formula, system, functional, remark, "ETS − EIS, with the reactants adsorbed separately as the initial state [eV]"
reaction Rh(C2H4)2(Cp)* + H* → Rh(C2H4)2* + CpH* on Rh(111) precovered with 12.7 H per nm², A = 1.57 nm², RPBE//rev-vdW-DF2, "the barrier may be too high, as the path starts above the reactants' lowest state; only an estimate, as no saddle converged", 2.01
reaction Ru(PhEt)(chd)* + O* → Ru(cyclo[CH2CHCHCHCHCH])(PhEt)* + OH* on Ru(10-15) precovered with 5.9 O per nm², "1.69 nm² cell, PhEt: ethylbenzene, chd: 1,3-cyclohexadiene", rev-vdW-DF2, "this method missed its lab check on clean surfaces' barriers; a bond is so stretched that an adsorbate may be little more than its pieces; the layer rearranges into a higher form than its reference, and a lower one may exist; the barrier may be far too high, as the path may not begin at the reactant's lowest pose; the search may have missed a lower arrangement of the layer; a lower path, on which other bonds change too, may exist; only an estimate, as no saddle converged", 1.31
reaction MoCp(CO)2(NO)* + O* → Mo(cyclo[CCHCHCHCH])(CO)2(NO)* + OH* on Mo(110) precovered with 11.4 O per nm², A = 1.75 nm², r2SCAN+rVV10//rev-vdW-DF2, "the same calculation in rev-vdW-DF2 missed its lab check on clean surfaces' barriers; the layer rearranges into a higher form than its reference, and a lower one may exist; the layer rearranges into a lower form than its reference; the layer has a lower arrangement that the search missed", 2.34